Computed values

tetragonal SrMg5Ge3 [#129] / r²SCAN / density 3.42 g/cm³ / energy above competing phases -2 meV/atom / cohesive energy 2.89 eV/atom
tetragonal Nb2MnAl5 [#129], NSP calculation / r²SCAN / density 5.06 g/cm³ / cohesive energy 4.50 eV/atom / states at Fermi level 0.664 per eV per atom
AgInSb2 [P42/mmc] / r²SCAN / density 5.49 g/cm³ / energy above competing phases 304 meV/atom / cohesive energy 2.41 eV/atom / states at Fermi level 0.38 per eV per atom
tetragonal Ta3Mo4C3 [#139], NSP calculation / r²SCAN / density 12.28 g/cm³ / cohesive energy 7.36 eV/atom / states at Fermi level 0.257 per eV per atom
trigonal Zn2Nb2Se5 [#164] / r2SCAN+rVV10 / density 6.64 g/cm³ / energy above competing phases 187 meV/atom / cohesive energy 4.14 eV/atom / states at Fermi level 0.20 per eV per atom
rhombohedral BiNi4O8 [#166] / r²SCAN / density 5.99 g/cm³ / cohesive energy 4.37 eV/atom
CaPbBi2O8 [P2] / r²SCAN / density 7.98 g/cm³ / energy above competing phases 44 meV/atom / cohesive energy 4.01 eV/atom
monoclinic Ca4Y4Mn2Fe2GaZr3O24 [#9] / r²SCAN / density 5.18 g/cm³ / energy above competing phases 37 meV/atom / cohesive energy 6.32 eV/atom
triclinic strontium peroxide [#1] / r²SCAN / density 4.33 g/cm³ / energy above competing phases 238 meV/atom / cohesive energy 4.35 eV/atom; vs expt.: SrO2 (tetragonal, I4/mmm): density = 4.78 g/cm³ (298 K)
trigonal Sn2Sb2Te5 [#164] / r2SCAN+rVV10 / density 6.40 g/cm³ / energy above competing phases 2 meV/atom / cohesive energy 2.98 eV/atom
ZrSiSe4 [P21/c] / r2SCAN+rVV10 / density 4.62 g/cm³ / energy above competing phases 6 meV/atom / cohesive energy 4.63 eV/atom
tetragonal SnSF2 [#119] / r2SCAN+rVV10 / density 4.27 g/cm³ / energy above competing phases 136 meV/atom / cohesive energy 3.84 eV/atom
monoclinic RuSi2O6 [#4] / r²SCAN / density 3.81 g/cm³ / energy above competing phases 77 meV/atom / cohesive energy 5.97 eV/atom / states at Fermi level 0.12 per eV per atom
SrP2Se6 [Cmmm] / r²SCAN / density 3.79 g/cm³ / energy above competing phases 157 meV/atom / cohesive energy 3.14 eV/atom / states at Fermi level 0.13 per eV per atom
tetragonal ordered Hg0.75Zn0.25Te [#121] / r2SCAN+rVV10 / density 7.43 g/cm³ / energy above competing phases 4 meV/atom / cohesive energy 1.99 eV/atom / states at Fermi level 0.00 per eV per atom
Ti12Mn12C5 [F-43m], no spin / r²SCAN / density 6.17 g/cm³ / cohesive energy 4.81 eV/atom / states at Fermi level 0.948 per eV per atom
RhB [P63/mmc] / PBEsol / density 9.48 g/cm³ / energy above competing phases -76 meV/atom / states at Fermi level 0.14 per eV per atom
monoclinic NiAl2O5 [#11] / r2SCAN+U / density 4.08 g/cm³ / energy above competing phases 92 meV/atom
Sc2Pt3Si2 [Pbam] / r²SCAN / density 10.82 g/cm³ / energy above competing phases -35 meV/atom / cohesive energy 6.19 eV/atom / states at Fermi level 0.17 per eV per atom
rhombohedral Sn3Sb2Te6 [#166] / r2SCAN+rVV10 / density 6.37 g/cm³ / energy above competing phases 2 meV/atom / cohesive energy 3.00 eV/atom
monoclinic RePdP2 [#12] / r2SCAN+rVV10 / density 9.44 g/cm³ / energy above competing phases 178 meV/atom / cohesive energy 5.17 eV/atom / states at Fermi level 0.30 per eV per atom
monoclinic silicon monoselenide [#14] / r2SCAN+rVV10 / density 3.63 g/cm³ / cohesive energy 4.09 eV/atom
orthorhombic Mn2Cu [#69] / r²SCAN / density 7.16 g/cm³ / energy above competing phases 105 meV/atom / cohesive energy 3.46 eV/atom / states at Fermi level 0.48 per eV per atom
CaTaCu2As3 [C2] / r²SCAN / density 6.31 g/cm³ / cohesive energy 4.28 eV/atom
Sr2YAlO5 [P21/c] / r²SCAN / density 4.65 g/cm³ / energy above competing phases 7 meV/atom
triclinic PtSi2O6 [#2] / r²SCAN / density 4.70 g/cm³ / energy above competing phases 39 meV/atom / cohesive energy 5.75 eV/atom
Y2Zn2Se5 [P-4m2] / r2SCAN+rVV10 / density 5.42 g/cm³ / energy above competing phases 20 meV/atom / cohesive energy 4.41 eV/atom
monoclinic Ti3Sb4 [#12], NSP calculation / r2SCAN+rVV10 / density 6.80 g/cm³ / cohesive energy 4.13 eV/atom / states at Fermi level 0.843 per eV per atom
trigonal Mn3Zn2Ge5 [#143] / r²SCAN / density 6.31 g/cm³ / energy above competing phases 84 meV/atom / cohesive energy 3.22 eV/atom / states at Fermi level 0.27 per eV per atom
monoclinic MnZr3N5 [#14] / r²SCAN / density 6.25 g/cm³ / energy above competing phases 97 meV/atom / cohesive energy 6.35 eV/atom / states at Fermi level 0.04 per eV per atom
trigonal platinum carbide [#149] / r2SCAN+rVV10 / density 13.93 g/cm³ / energy above competing phases 100 meV/atom / cohesive energy 6.82 eV/atom / states at Fermi level 0.78 per eV per atom
monoclinic KCuFe2S4 [#9] / r²SCAN / density 3.00 g/cm³ / cohesive energy 3.99 eV/atom